DFT results

1. Ti<sub>2</sub>HfN<sub>3</sub> [#139]: LAK average DOS within approximately ±0.4 eV of the Fermi level 0.369 states/eV per atom
2. ordered W<sub>0.8</sub>Mo<sub>0.2</sub>Si<sub>2</sub> [#69]: DFT (r2SCAN) average DOS within approximately ±0.4 eV of the Fermi level 0.098 states/eV per atom
3. Ba2BiSbO6 [P4/mmm]: DFT-PBEsol (remark: doubtful) average DOS within approximately ±0.4 eV of the Fermi level 0.140 states/eV per atom
4. SnTiS<sub>3</sub>Te [#156]: DFT (LDA) average DOS within approximately ±0.4 eV of the Fermi level 0.227 states/eV per atom
5. rutile VO<sub>2</sub> [#136]: DFT-PBE average DOS within approximately ±0.4 eV of the Fermi level 0.545 states/eV per atom, spin polarisation near the Fermi level 85.41 %, largest on-site spin moment 1.051 Bohr magnetons
6. ordered Sn<sub>0.125</sub>Si<sub>0.875</sub> [#156], Mg replacing Si (site 1 of 7), substituted fraction x = 1/28: DFT-PBE average DOS within approximately ±0.4 eV of the Fermi level 0.160 states/eV per atom
7. GeSi<sub>2</sub>C<sub>2</sub>Sn [#156], neutral H at an interstitial site, simulation box of 24 atoms: LAK average DOS within approximately ±0.4 eV of the Fermi level 0.066 states/eV per atom
8. Cd<sub>3</sub>CaSi [#129]: DFT-PBEsol average DOS within approximately ±0.4 eV of the Fermi level 0.367 states/eV per atom
9. CSi3 [P3m1], neutral Si vacancy (next to 3 C), 36-atom cell: DFT-PBEsol average DOS within approximately ±0.4 eV of the Fermi level 0.143 states/eV per atom
10. MoNbSe<sub>4</sub> [#187], Cr replacing Mo, substituted fraction x = 1/4: DFT-PBE (remark: doubtful) average DOS within approximately ±0.4 eV of the Fermi level 0.411 states/eV per atom
11. Li3Ag [Fm-3m]: WC average DOS within approximately ±0.4 eV of the Fermi level 0.372 states/eV per atom
12. Rh<sub>3</sub>W [#194], neutral N at an interstitial site, +1% biaxial strain in the (0001) plane, 24-atom supercell: AM05 average DOS within approximately ±0.4 eV of the Fermi level 0.772 states/eV per atom
13. zinc-blende BiIn, Pb replacing In, substituted fraction x = 1/16: DFT (LDA) average DOS within approximately ±0.4 eV of the Fermi level 0.156 states/eV per atom
14. OsLiO<sub>3</sub> [#167], Re replacing Os, substituted fraction x = 1/8: DFT (LDA) average DOS within approximately ±0.4 eV of the Fermi level 0.554 states/eV per atom
15. RuO2 [P42/mnm], neutral O interstitial, 24-atom cell: r2SCAN+rVV10 average DOS within approximately ±0.4 eV of the Fermi level 0.579 states/eV per atom
16. Fe<sub>2</sub>BiTiO<sub>6</sub> [#146]: revPBE (remark: not the ground state; doubtful) average DOS within approximately ±0.4 eV of the Fermi level 0.432 states/eV per atom, spin polarisation near the Fermi level -91.72 %